Calculated properties

cubic boron nitride (BN) [F-43m, no. 216], silicon–vacancy complex (Si_B–V_N), charge 0, spin 1, about C3v symmetry, nucleus: B with 3 N at 1.54 to 1.56 Å and 1 Si at 2.18 Å, 2.18 Å from the atom with the most spin, mean of 3 alike | r2SCAN on HSE06 geometries (remark: in a test radical the isotropic part was over 25% off the all-electron value) | isotropic ¹¹B hyperfine coupling constant: 94.4 MHz | A_dip(¹¹B) (A∥ = A_iso + 2A_dip): 13.8 MHz
silylated α-cristobalite SiO2(101) (OSiMe3 coverage 2.4 nm⁻², OH coverage 2.4 nm⁻²), band of the umbrella of CH3 bonded to Si (the higher in wavenumber of 2 such; 2 modes per cell) at the reacting site after the step O-H* + HfCl4 → O-HfCl3* + HCl, in-plane cell area of 1.6 nm² | r2SCAN+rVV10 (remark: not checked against measurements; one of several forms of this termination; the product may have lower forms) | per-cell infrared absorption intensity for light polarized normal to the surface: 13 km/mol
non-crystalline In-Ga oxide of metal composition In:Ga = 1:5, O atom (bonded to 3 Ga; 2.94 Å from the defect) at interstitial H (charge -1; as H on metal; nearest metals Ga at 1.6 Å, In at 2.1 Å, Ga at 3.0 Å, Ga at 3.0 Å and Ga at 3.3 Å) | HSE06 on r2SCAN geometries (remark: such values missed their lab check; a learned potential made the glass; usually not the lowest form at this charge) | nuclear quadrupole coupling constant C_Q of ¹⁷O: 5.45 MHz
single W atom adsorbed on the H-passivated Si(100)-2×1 surface with one H per dimer atom, reacted surface configurations included | DFT-PBEsol (remark: the same calculation in r2SCAN+rVV10 missed its lab check; an atom lies within the surface; it reacts with the surface, and a lower structure may well be missing) | energy released on adsorbing a free atom from vacuum (positive if exothermic): 6.10 eV
the reaction BH2OCH(CH2N(CH3)2)(CH3)* → dmap* + BH2* on Ni(111), dmap: 1-dimethylamino-2-propoxide | rev-vdW-DF2 (remark: this method missed its lab check; a lower, chelated state may have been missed) | reaction barrier measured from the adsorbed reactant: 1.08 eV
SiCl4 adsorbed on Si-terminated NiSi2(111) precovered with 15.6 Si per nm², 1.15 nm² cell | rev-vdW-DF2 | net adsorbate charge (Bader partitioning of the electron density): -0.05 e | ΔWF on adsorption: -0.13 eV | wavenumber of the stiffest harmonic adsorbate mode: 593 cm^-1
non-crystalline Ga-Zn oxide of metal composition Ga:Zn = 2:1, O atom (bonded to 3 Ga at 1.84 to 1.97 Å), defect-free, melt-quenched sample 4 | DFT-r2SCAN (remark: such values missed their lab check; a learned potential made the glass) | nuclear quadrupole coupling constant C_Q of ¹⁷O: 4.64 MHz | ηQ: 0.82
fluorinated In2O3(111) surface of the bixbyite phase at a F coverage of 3.4 nm⁻², ligand transfer F* + SiCl3(CH3) → Cl* + SiFCl2(CH3), which hands Cl to a top In atom (originally bonded to 3 O and 3 F), surface area of 1.78 nm² per cell | r2SCAN+rVV10 | product-state length of the new Cl-In bond: 2.62 Å
diamond-cubic Ge [Fd-3m], In on Ge's site next to S on Ge's site, at the measured lattice, charge +1, atom: Ge with 3 Ge at 2.45 to 2.47 Å and 1 S at 2.47 Å, 2.5 Å from the defect | r2SCAN ΔSCF (remark: such values missed their lab check; one k-point can split like atoms by about 0.3 eV) | initial-state component of the germanium 2p XPS chemical shift, referenced to the defect-free host: 0.85 eV
polar orthorhombic (Pca21) HfO2 with Y on 3.12% of the cation sites and H on 1.56% of the anion sites, zero external stress, single Hf31YO63H SQS cell, concerted ferroelectric switching by O migration across the cation layers via Pbcm | DFT-r2SCAN (remark: the same calculation in r2SCAN+rVV10 missed its lab check; real films switch at far lower fields) | intrinsic coercive field from the maximum slope of the switching path, forward: 18.0 MV/cm | ideal coercive field from the steepest point of the switching energy profile, backward: 17.9 MV/cm
N_O near the SiO2/GaN polar-face interfaces, a-SiO2/GaN(0001) Ga-face, interface 1, 1.3 Å into the a-SiO2, site bonded to 1 Ga and 1 Si | TASK (remark: one site in one model; includes a wider rearrangement of the stack; the same calculation in HSE06 missed its lab check) | spacing of the (q/q−1) and (q+1/q) charge transition levels, U_eff = ε(q/q−1) − ε(q+1/q), at q = +1: 0.89 eV
gaseous Ta(NtBu)Cl3, name: (tert-butylimido)trichlorotantalum | G0W0@ωB97X-D3(BJ)//ωB97X-D3(BJ) (remark: not checked against measurements) | binding energy of occupied level 13 counted down from the HOMO, degenerate levels counted once: 18.1 eV | binding energy of occupied level 14 counted down from the HOMO, degenerate levels counted once: 22.7 eV | binding energy of occupied level 15 counted down from the HOMO, degenerate levels counted once: 23.3 eV | binding energy of occupied level 16 counted down from the HOMO, degenerate levels counted once: 24.7 eV | binding energy of occupied level 17 counted down from the HOMO, degenerate levels counted once: 27.1 eV
Si-terminated C49-TiSi2(021) with Hf in place of one Si atom 5.1 Å below the surface, a < c < b setting | rev-vdW-DF2 (remark: this method missed its lab check on pure metals; the real surface would probably be partly covered by its own adatoms) | ΔE_sub (Hf from Hf(s), Si to Si(s)): 1.89 eV
non-crystalline In-Ga oxide of metal composition In:Ga = 1:2, O atom (bonded to 1 In and 3 Ga; 2.75 Å from the defect) at an O vacancy holding two H (charge +2; as one H on metal and a hydroxyl; the missing O was bonded to 2 In and 1 Ga; nearest metals Ga at 1.9 Å, In at 2.7 Å, Ga at 3.0 Å, Ga at 3.2 Å and In at 3.4 Å) | LAK on r2SCAN geometries (remark: such values missed their lab check; a learned potential made the glass) | nuclear quadrupole coupling constant C_Q of ¹⁷O: 1.98 MHz
IrSi [Pnma], Nb on Ir's site, rich limits set by the pure elements or spontaneous vacancies, ignoring other compounds | optB86b-vdW on r2SCAN geometries (remark: not checked against measurements) | dissolution energy of Nb from bulk Nb (Ir-rich): 0.72 eV | dissolution energy of Nb from bulk Nb (Si-rich): -0.58 eV
reaction Ru(dmpd)2* → Ru(CH3C(CH)CHC(CH2)CH3)(dmpd)* + H* on Ru(0001) precovered with 7.5 CO per nm², 1.59 nm² cell, dmpd: 2,4-dimethylpentadienyl | harmonic transition-state theory on r2SCAN+rVV10//rev-vdW-DF2 (remark: the same calculation in rev-vdW-DF2 missed its lab check on clean surfaces' barriers; any barrier to entering the layer is left out; may be too fast, as any rise to the separated fragments isn't counted) | log10 of the reactive sticking coefficient at 300 °C, neglecting site blocking by the layer: 0.0
zincblende gallium phosphide, tellurium–hydrogen complex (Te_P–H_i), charge 0, atom: Ga with 1 H at 1.62 Å, 3 P at 2.34 Å and 1 Te at 3.03 Å, 1.6 Å from the defect | HSE06 ΔSCF on r2SCAN geometries (remark: such values missed their lab check, which had only other elements; one k-point can split like atoms by about 0.3 eV) | change in gallium 2p binding energy from its perfect-crystal value: -0.47 eV
a-In–Ga–Zn–O with cation ratio In:Ga:Zn = 4:1:1, In atom (bonded to 6 O at 2.10 to 2.28 Å), defect-free, melt-quenched sample 7 | HSE06 on r2SCAN geometries (remark: such values missed their lab check, which had only other elements; a learned potential made the glass) | ¹¹⁵In NQCC (C_Q): -259 MHz
the gas-phase ligand exchange V(N(CH3)2)4 + AlH3 → VH(N(CH3)2)3 + AlH2(N(CH3)2) | PBE0-D3(BJ)//ωB97X-D3(BJ) (remark: not checked against measurements) | enthalpy of TS 1 of 2 at 298 K relative to the separated reactants, doublet surface: -18.8 kJ/mol
reaction of SiH2(CH3)2 with H2 to form SiH3CH3 and CH4 in the gas phase | transition-state theory with Eckart tunneling on r2SCAN-D4//ωB97X-D3(BJ) (remark: the same calculation in ωB97M-V missed its lab check on rates) | log10 k_HPL at 100 °C (k in cm³/molecule/s): -50.4 | log10 k_HPL at 200 °C (k in cm³/molecule/s): -42.5 | log10 k_HPL at 300 °C (k in cm³/molecule/s): -37.2 | log10 k_HPL at 400 °C (k in cm³/molecule/s): -33.5
aluminum-doped HfO2 in the polar Pca2_1 phase, Al on 12.5% of cation sites with compensating V_O on 3.12% of O sites, biaxially strained (0%) (111) film, single Hf28Al4O62 SQS, coherent polarization reversal, O-crossing path through Pbcm (cation planes traversed) | DFT (LDA) (remark: not checked against measurements; a more distorted form of the stress-free polar phase is lower) | ferroelectric switching barrier: 164.8 meV per formula unit | energy of the switched state referenced to the as-built state, dopants staying on the same sites: 14.8 meV per formula unit | c-axis spontaneous polarization, half the polarization change on switching: 82.0 μC cm⁻²
wurtzite ZnO with Cd on 8.33% of the cation sites, (0001) film at 0% biaxial strain, one quasi-random Zn44Cd4O48 cell, single domain | r2SCAN+rVV10 (remark: not checked against measurements) | C11: 202 GPa | C12: 131 GPa | C13: 117 GPa | C33: 209 GPa | C44: 34 GPa
shorted metal/AlN/metal structure ((0001)-oriented wurtzite film, Ru(0001) electrodes), 8 cation planes thick, hcp Ru strained to fit the film, abrupt single-domain model, with 2/3 N added for each outermost cation at its top interface, at the top electrode | LDA on r2SCAN+rVV10 geometries (remark: the same calculation in r2SCAN+rVV10 missed its lab check; includes any change in the interface's bonding) | switching-induced shift of the electron injection barrier (P away from minus toward the electrode): -1.15 eV
pristine β-Si3N4(0001), surface Si atom (bonded to 3 N, and to C and Mg of the adsorbate; 0.2 Å below the adsorbate-free surface's top heavy atom) beside reacted MgCp2 (split into C5H5Mg (on N and Si) and C5H5 (on Si)), coverage = 0.67/nm2 | PBEsol ΔSCF on r2SCAN+rVV10 geometries (remark: its lab check passed, but had no case like this; the surface is metastable, as it has a lower form; other products may be lower) | binding energy Eb of the silicon 2p3/2 level with respect to the vacuum level of the surface without adsorbates (calibrated to one measured line): 107.25 eV | Si 2p3/2 chemical shift referenced to the substrate's own Si 2p3/2 line: 0.53 eV